## CsTe4Se2 (P1)
r²SCAN+rVV10 results
E above hull: 56 meV/atom
cohesive energy per atom: 2.65 eV atom⁻¹
crystallographic density Dx: 5.07 g/cm³
E_form (SOC): -0.334 eV atom⁻¹

## triclinic AgTa2F12 (P-1)
r²SCAN+rVV10 results
mh* (DOS): 13 mₑ
effective DOS Nv (T = 300 K): 1.2e+21 per cm³
energy separation to the next valence band of the same spin: 0.89 eV
depth of the opposite-spin valence-band top below the VBM: 0.21 eV

## tetragonal TaPd2Pt (I-4m2)
r2SCAN results
second-order elastic constant C11: 335 GPa
second-order elastic constant C12: 217 GPa
second-order elastic constant C13: 197 GPa
second-order elastic constant C33: 370 GPa
second-order elastic constant C44: 134 GPa
second-order elastic constant C66: 138 GPa

## monoclinic ErCu(TeO3)2Cl (P21/c)
r²SCAN+U results
minimum tellurium–oxygen bond distance d_min: 1.87 Å
minimum copper–oxygen bond distance d_min: 1.91 Å
minimum erbium–oxygen bond distance d_min: 2.28 Å
minimum copper–chlorine bond distance d_min: 2.67 Å

## tetragonal Sc2TiNi9 (P4/mmm)
r2SCAN results
reflectance at 450 nm: 61 %
reflectance at 550 nm: 64 %
reflectance at 633 nm: 67 %
reflectance at 650 nm: 66 %

## orthorhombic Ca2NpS4 (Pbam)
r2SCAN results
VBM offset between the two spin channels: 0.86 eV
energy separation between the spin-up and spin-down conduction band minima: 0.91 eV

## rhombohedral Ba2Sr(AsO4)2 (R-3m)
r2SCAN results
electric field gradient Vzz at Ba: -11.1 ×10²¹ V/m²
η of the EFG at Ba: 0.00
Ba quadrupolar coupling magnitude: 63.4 MHz
highest nuclear quadrupole resonance frequency of barium: 31.7 MHz
electric field gradient Vzz at Sr: -9.63 ×10²¹ V/m²
η of the EFG at Sr: 0.00

## monoclinic Ca3Pt4Al7 (C2/m)
r2SCAN results
mean Bader atomic volume of calcium: 12.9 Å^3
mean Bader atomic volume of platinum: 36.0 Å^3
mean Bader atomic volume of aluminum: 10.8 Å^3